DFT results

Compound	Space group	Method	Valence-band separation Ev1 − Ev2 within the VBM spin channel [eV]
Cl6HKRu	No. 2	r2SCAN+rVV10	0.39
ZnPtPuO6 (zinc platinum plutonium oxide)	No. 163	r²SCAN	0.23
PdTcBr6	C2/m	r2SCAN+rVV10	0.16
Cl4ILiNp	No. 12	r2SCAN+rVV10	0.12
Na3Ba2NpS6	C2/m	r2SCAN+rVV10	0.16